According to r²SCAN, ordered In₀.₂₅Al₀.₇₅P₀.₅Sb₀.₅ (C2) has a theoretical minimum direct energy gap of 1.594 eV.
According to MACE-MPA-0+D3(BJ) (machine-learned potential), SrCuBi (P6₃/mmc) (remark: without LO-TO splitting) has a highest optical phonon frequency at Γ of 156 cm-1.
At the r²SCAN level, Sr₄PbTe₃Se₂ (Cm) (remark: doubtful) shows an average electron effective mass of 0.20 m0.
At the MACE-MPA-0 (machine-learned potential) level, ordered Hf₀.₅Zr₀.₅V₅ (C2/m) (+0.8% biaxial strain parallel to (001)) shows a softest optical mode frequency at q = 0 (negative if unstable) of 77.68 cm-1.
At the r²SCAN level, NaIn₃P₂Se₂ (P4̄m2) shows a softest optical mode frequency at q = 0 (negative if unstable) of 38.83 cm-1.
According to GGA-PBEsol, AlB₂N₃ (Imm2) (external pressure of 6 GPa) has a softest optical mode frequency at q = 0 (negative if unstable) of 348.8 cm-1, an average κ_L at 300 K of 178.6 W m-1 K-1 and a κ_l,avg (300 K, no isotope scattering) of 189.6 W m-1 K-1.
According to MS0, perovskite potassium magnesium trifluoride has a theoretical E_g of 8.28 eV.
At the r²SCAN level, InGaBAlAs₄ (Pm) (remark: without LO-TO splitting) shows a highest optical phonon frequency at Γ of 555 cm-1.
At the GGA-PBEsol level, Co₃NiFe₄ (Im3̄m) shows an average DOS within approximately ±0.2 eV of the Fermi level of 1.091 states/eV per atom, a spin polarization near the Fermi level of -71.59 %, a Hill shear modulus of 63.49 GPa, a Young's modulus E in the Hill approximation of 173.2 GPa, an elastic stiffness constant C11 of 235.1 GPa and an elastic stiffness constant C12 of 200.1 GPa.
At the GW (G0W0 from r²SCAN) level, ZrSn2S3Se3 (P3m1) (-0.75% uniaxial strain along [11-20]) shows a theoretical minimum direct energy gap of 2.100 eV.
At the HSE level, ordered In₀.₇₅Ga₀.₂₅Sb (I4̄2m) (remark: without LO-TO splitting) shows a highest optical phonon frequency at Γ of 205 cm-1.
At the HSE level, Ta₄Nb₂Mo (Cmmm) (remark: doubtful: differences from other cells or methods may come from unequal k-meshes, smearings or other settings) shows a largest normal-mode wavenumber at the simulation cell's Brillouin-zone center of 323.6 cm-1.
According to HSE, ordered YSc₀.₅In₀.₅N₂ (Pmm2) (-1.2% uniaxial deformation along [001]) has a theoretical E_g of 1.83 eV.
Experiment gives unstrained AlSb (zincblende, F-43m) a band gap of 1.58 eV (300 K). According to WC, aluminium antimonide (P6₃/mmc) (+2% biaxial strain parallel to (0001)) has a theoretical E_g of 0.00 eV.
According to GGA-PBEsol, Ca₂RuH₆ (Fm3̄m) has an E_form of -0.67 eV atom⁻¹.
According to HSE, In₄N₃Sb (P3m1) has a theoretical E_g of 0.00 eV.
At the HSE level, Cs₃Rb₂CuSb₂ (R3̄m) (shear strain of +3% between the [0001] and [112̄0] directions) shows a theoretical E_g of 1.60 eV.
According to rVV10, Ta₂WPtSe₈ (P3m1) has a bulk modulus of 43 GPa.
At the GGA-PBEsol level, Mg₂ScAg (F4̄3m) (remark: without LO-TO splitting) shows a highest optical phonon frequency at Γ of 275 cm-1.
According to SOGGA, CaZn₂AlGa (F222) has an average volume per atom of 18.3 Å^3/atom.
According to AM05, ScHfZn4 (P4/mmm) has an average DOS within approximately ±0.2 eV of the Fermi level of 0.666 states/eV per atom.
According to PET-OMat-S (machine-learned potential), Ta₂GeB (P6₃/mmc) has an average volume per atom of 14.9 Å^3/atom.
According to LDA, Cu2ZnSnS2Se2 (Fmm2) has an E_form of -0.47 eV atom⁻¹.
At the MACE-MPA-0 (machine-learned potential) level, PtPdSi₄ (P4/mmm) (external pressure of 15 GPa) (remark: doubtful: it relaxed to a cell whose proportions differ from the given one's by over 8%) shows a softest optical mode frequency at q = 0 (negative if unstable) of -32.24 cm-1.
At the HSE level, PbTiO3 (P21/m) shows a theoretical minimum direct energy gap of 4.072 eV.
According to BEEF-vdW, Sc₃PdGa₃Ge₂ (P6̄2m) has an E_form of -0.67 eV atom⁻¹.
According to MS0, Sn₆SiO₈ (F4̄3m) has a theoretical E_g of 1.37 eV.
According to GGA-PBEsol, TiMo5Sb2 (P-4m2) (on the lattice of TiV5Sb2) has a theoretical E_g of 0.00 eV.
According to MACE-MPA-0 (machine-learned potential), AgHgAsO₄ (I4̄) has an E_form of -0.86 eV atom⁻¹.
At the r²SCAN level, Ca₂Ni₃ (P3̄m1) (using the Sr₂Ni₃ cell parameters) shows a softest optical mode frequency at q = 0 (negative if unstable) of 67.99 cm-1.
According to PET-MAD-S 1.6 (machine-learned potential), Ca₂SrHf₂O₇ (I4/mmm) (remark: without LO-TO splitting) has a highest optical phonon frequency at Γ of 772 cm-1.
At the GGA-PBEsol level, Ba₂SrIn (P4/mmm) shows a softest optical mode frequency at q = 0 (negative if unstable) of 50.49 cm-1, a phonon-limited in-plane resistivity ρ_ab at 300 K of 53.04 uOhm cm, a phonon-limited resistivity along the c axis at 300 K of 134.3 uOhm cm, an e-ph coupling constant of 0.351 and a conduction-electron mean free path at 300 K of 5.522 nm.